Computed values

[a learned potential, harmonic, on a structure that the potential relaxed and DFT didn't] monoclinic K₂P₂O₅ (space group C2/m, monoclinic): lowest zone-center optical phonon frequency (MLIP, imaginary shown as negative) = -46 cm-1, maximum phonon frequency at Γ from a machine-learned interatomic potential (no NAC) = 1271 cm-1, MLIP-predicted frequency of the softest cell-doubling mode (negative for an unstable mode) = -44 cm-1, largest imaginary phonon frequency from a machine-learning potential (given as negative, 0 if none) = -46 cm-1, maximum phonon frequency (machine-learning potential) = 1316 cm-1
[a learned potential, harmonic, on a structure that the potential relaxed and DFT didn't] NBrO2F6 (space group C2/m): lowest zone-center optical phonon frequency (MLIP, imaginary shown as negative) = 41 cm-1, maximum phonon frequency at Γ from a machine-learned interatomic potential (no NAC) = 2437 cm-1, MLIP-predicted frequency of the softest cell-doubling mode (negative for an unstable mode) = 31 cm-1, largest imaginary phonon frequency from a machine-learning potential (given as negative, 0 if none) = 0 cm-1, maximum phonon frequency (machine-learning potential) = 2448 cm-1, first moment of the normalised phonon DOS from a machine-learned potential = 366 cm-1
[a learned potential, harmonic, on a structure that the potential relaxed and DFT didn't] hexagonal Ca-Mg-Cd compound Ca₂MgCd₃ (space group P6₃/mmc, hexagonal): lowest zone-center optical phonon frequency (MLIP, imaginary shown as negative) = 54 cm-1, maximum phonon frequency at Γ from a machine-learned interatomic potential (no NAC) = 228 cm-1, MLIP-predicted frequency of the softest cell-doubling mode (negative for an unstable mode) = 35 cm-1, largest imaginary phonon frequency from a machine-learning potential (given as negative, 0 if none) = 0 cm-1, maximum phonon frequency (machine-learning potential) = 228 cm-1, first moment of the normalised phonon DOS from a machine-learned potential = 117 cm-1
[a learned potential, harmonic, on a structure that the potential relaxed and DFT didn't] hexagonal Ba₂PdBiS (barium palladium bismuth sulfide) (space group P6₃/mmc, hexagonal): lowest zone-center optical phonon frequency (MLIP, imaginary shown as negative) = 32 cm-1, maximum phonon frequency at Γ from a machine-learned interatomic potential (no NAC) = 186 cm-1, MLIP-predicted frequency of the softest cell-doubling mode (negative for an unstable mode) = 19 cm-1, largest imaginary phonon frequency from a machine-learning potential (given as negative, 0 if none) = 0 cm-1, maximum phonon frequency (machine-learning potential) = 194 cm-1, first moment of the normalised phonon DOS from a machine-learned potential = 103 cm-1
[a learned potential, harmonic, on a structure that the potential relaxed and DFT didn't] SrCd2Sn2 (space group P4/nmm), element: Sr: lowest zone-center optical phonon frequency (MLIP, imaginary shown as negative) = -20 cm-1, maximum phonon frequency at Γ from a machine-learned interatomic potential (no NAC) = 186 cm-1, MLIP-predicted frequency of the softest cell-doubling mode (negative for an unstable mode) = -20 cm-1, largest imaginary phonon frequency from a machine-learning potential (given as negative, 0 if none) = -20 cm-1, maximum phonon frequency (machine-learning potential) = 190 cm-1
[PET-MAD, harmonic (on a structure that the potential relaxed and DFT didn't)] LiPdH2 (space group P4/mmm): lowest zone-center optical phonon frequency (MLIP, imaginary shown as negative) = 228 cm-1, maximum phonon frequency at Γ from a machine-learned interatomic potential (no NAC) = 1594 cm-1, MLIP-predicted frequency of the softest cell-doubling mode (negative for an unstable mode) = 71 cm-1, largest imaginary phonon frequency from a machine-learning potential (given as negative, 0 if none) = 0 cm-1, maximum phonon frequency (machine-learning potential) = 1654 cm-1, first moment of the normalised phonon DOS from a machine-learned potential = 551 cm-1
[a learned potential, harmonic, on a structure that the potential relaxed and DFT didn't] hexagonal Ca₃Y₆Cu₅Si₅ (calcium yttrium copper silicide) (space group P6̄m2, hexagonal), element: Ca: lowest zone-center optical phonon frequency (MLIP, imaginary shown as negative) = 30 cm-1, maximum phonon frequency at Γ from a machine-learned interatomic potential (no NAC) = 344 cm-1, MLIP-predicted frequency of the softest cell-doubling mode (negative for an unstable mode) = 8 cm-1, largest imaginary phonon frequency from a machine-learning potential (given as negative, 0 if none) = 0 cm-1, maximum phonon frequency (machine-learning potential) = 372 cm-1, first moment of the normalised phonon DOS from a machine-learned potential = 173 cm-1
[a learned potential, harmonic, on a structure that the potential relaxed and DFT didn't] Hf3Rh3Ge2Si (space group P-62m): lowest zone-center optical phonon frequency (MLIP, imaginary shown as negative) = 51 cm-1, maximum phonon frequency at Γ from a machine-learned interatomic potential (no NAC) = 353 cm-1, MLIP-predicted frequency of the softest cell-doubling mode (negative for an unstable mode) = 62 cm-1, largest imaginary phonon frequency from a machine-learning potential (given as negative, 0 if none) = 0 cm-1, maximum phonon frequency (machine-learning potential) = 368 cm-1, first moment of the normalised phonon DOS from a machine-learned potential = 171 cm-1